| Crystal | Space group | System | Method | Surface energy [J/m2] |
|---|---|---|---|---|
| LiMn3AlO8 | R-3m | (11-23) surface | r2SCAN | 1.44 |